Calculated properties

We ran LDA on the (101̄0) face of zinc oxide (ZnO) (t_film = 5.6 Å) and found that its CBM depth below vacuum is 4.94 eV. When it is measured, the electron affinity is 4.6 eV (single crystal, (10-10) face, sputtered and annealed, extrapolated to time zero after annealing, ARUPS).

When the (110) surface of MnFeNi (I4mm) (3.5 Å film) is calculated with GGA-PBE (remark: not the ground state), the density of electronic states g(E) within roughly 0.2 eV on either side of the Fermi level is 1.056 states/eV per atom, the electron spin polarization in an energy window around EF is -54.19 % and the highest spin moment of any atom is 3.603 μB.

We ran HSE03 on a sheet of CdTiBr₃Cl₃ and found that its VBM depth below vacuum is 7.92 eV.

When a sheet of beta-TeO2 (Pbca) (1 layer) is calculated with revPBE+D3(BJ) (remark: doubtful: it includes the strain energy of another functional's geometry), the ΔHf is -0.80 eV/atom.

We ran PET-OMat-S (machine-learned potential) on a neutral vacant tellurium site (VTe) (site 6 of 7) in W₂Mo₂SeTe₇ (Pm) (24-atom simulation cell, with respect to the elemental phases) (remark: doubtful: it includes the strain energy of another functional's geometry) and found that its E_f is 1.63 eV.

We ran GGA-PBE on Si substituting for Ga in GaF3 (R-3c) (1 in 8) and found that its substitution energy E_sub is -0.20 eV.

When the (110) face of NaCl-type MgSe (t_film = 5.8 Å) is calculated with GGA-PBEsol, the CBM depth below vacuum is 4.42 eV.

When PdAu2Cu3Sn6 (R3) is calculated with WC (remark: doubtful: it includes the strain energy of another functional's geometry), the alloy formation enthalpy from the R3 parent compounds AuCuSn₂ and PdCuSn₂ is -14.24 meV atom⁻¹.

We ran PBE+D3(BJ) on a neutral tungsten-on-tantalum antisite (WTa) in tantalum tungsten sulfide (TaWS₄) (P6̄m2) (24 atoms/cell) and found that its average outward displacement of the defect's nearest neighbors is -0.030 angstrom and its maximum host-atom displacement is 0.034 angstrom.

When a neutral Zn vacancy in Ni2Zn3Si (Fd-3m) (24-atom cell) is calculated with GGA-PBE, the average outward displacement of the defect's nearest neighbors is -0.043 angstrom and the maximum host-atom displacement is 0.097 angstrom.

When the (001) face of PbCl2-type BaCl₂ (t_film = 14.0 Å) is calculated with GGA-PBEsol, the surface energy σ is 0.28 J/m².

We ran MACE-MPA-0 (machine-learned potential) on a neutral bromine-on-chlorine antisite (BrCl) (site 1 of 2) in Ru₂Cl₃Br₃ (Amm2) (32-atom simulation cell, with respect to the elemental phases) (remark: doubtful: it includes the strain energy of another functional's geometry) and found that its E_f is 0.30 eV.